Computed values

Task: estimate the r2SCAN result for the perfect screw dislocation in AlAs (space group F4̄3m, No. 216) (Burgers vector 1/2⟨110⟩, line along ⟨110⟩, core structure: glide set, reconstructed with a double period, dipole array with cores 20 Å apart) (remark: this method missed its lab check; the lowest core is split in two, so its energy depends on the cell; the structures' cores lie at unlike spacings).
Answer: core energy above that of the lowest structure in r2SCAN 0.047 eV/Å